Computed values

At the r²SCAN+rVV10 level, an isolated slab with 3 metal-atom layers built from bulk ferroelectric Pca21 ZrO₂ in the (111) orientation (polar axis [001], coverage of 4 H₂O per 46 Å² on each face, with 1 H⁺ per 46 Å² shifted from the positive face to the negative face) (remark: not checked against measurements) shows a mean bond length of OH bound to 2 cations (at the polarization's positive face) of 2.24 Å, a mean Bader charge of OH bound to 2 cations (at the polarization's positive face) of -0.71 e, a mean bond length of OH bound to 3 cations (at the polarization's positive face) of 2.27 Å, a mean Bader charge of OH bound to 3 cations (at the polarization's positive face) of -0.70 e, a mean bond length of H2O bound to 1 cation (at the polarization's positive face) of 2.33 Å and a mean Bader charge of H2O bound to 1 cation (at the polarization's positive face) of 0.01 e. According to r²SCAN+rVV10, an isolated slab with 5 metal-atom layers built from bulk ferroelectric Pca21 HfO₂ in the (111) orientation (polar axis [001], coverage of 4 H₂O per 45 Å² on each face, with 1 H⁺ per 45 Å² shifted from the positive face to the negative face) (remark: not checked against measurements) has a mean bond length of OH bound to 2 cations (at the polarization's negative face) of 2.19 Å, a mean Bader charge of OH bound to 2 cations (at the polarization's negative face) of -0.70 e, a mean Bader charge of H2O bound to no cations (at the polarization's negative face) of -0.02 e, a mean bond length of H2O bound to 1 cation (at the polarization's negative face) of 2.32 Å and a mean Bader charge of H2O bound to 1 cation (at the polarization's negative face) of 0.01 e. At the r²SCAN+rVV10 level, an isolated slab with 6 metal-atom layers built from bulk ferroelectric Pca21 Hf₀.₅Zr₀.₅O₂ in the (100) orientation (P ∥ c, alternating Hf/Zr planes, 2 HF(ads)/26 Å² on each face) (remark: not checked against measurements) shows a mean bond length of OH bound to 2 cations (at the polarization's negative face) of 2.12 Å and a mean Bader charge of OH bound to 2 cations (at the polarization's negative face) of -0.64 e.